Calculated properties

PBEsol gives Co3CuAl4(110) (space group P2/m) (film thickness 11.5 Å) a near-Fermi-level density of states (DOS, window half-width ≈ 0.2 eV) of 0.624 states/eV per atom.

HSE06 gives a (11-20)-cut slab of LaYCu2Si2 (roughly 8 angstroms thick, using the ordered phase's crystallographic axes) a near-Fermi-level density of states (DOS, window half-width ≈ 0.2 eV) of 0.213 states/eV per atom.

r2SCAN+D3(BJ) predicts that SbSe2 (space group R-3m) has a near-Fermi-level density of states (DOS, window half-width ≈ 0.2 eV) of 0.618 states/eV per atom.

optPBE-vdW predicts that a (001)-cut slab of SrCuSn2 (roughly 9 Å in thickness, outermost Sn sites occupied by Al) has a near-Fermi-level density of states (DOS, window half-width ≈ 0.2 eV) of 0.476 states/eV per atom.

r2SCAN+SOC gives W2MoGe2Si4(110) (space group I4mm) (film thickness 6.9 Å) a near-Fermi-level density of states (DOS, window half-width ≈ 0.2 eV) of 0.682 states/eV per atom.

rev-vdW-DF2 predicts that ZrS(100) (space group P4/nmm) (film thickness 16.1 Å) has a near-Fermi-level density of states (DOS, window half-width ≈ 0.2 eV) of 0.566 states/eV per atom.

r2SCAN gives HfTa2Nb2(11-20) (space group R-3m) (film thickness 11.7 Å) a near-Fermi-level density of states (DOS, window half-width ≈ 0.2 eV) of 1.395 states/eV per atom.

PBEsol gives cubic TiAl3(111) (film thickness 6.8 Å) a near-Fermi-level density of states (DOS, window half-width ≈ 0.2 eV) of 0.571 states/eV per atom.